According to PBEsol, orthorhombic Mo9Nb2W (Immm, orthorhombic) (remark: doubtful) has an energy of mixing from NbMo3 and WMo3 in the Immm structure of -3.881 meV/atom.